Within r²SCAN+U, Li9Mo13O24 [C2/m, monoclinic] is found to have a volume of 10.8 Å³/atom.
Within r2SCAN, PtTi5O12 [P21212, orthorhombic] is found to have a volume of 10.3 Å³/atom.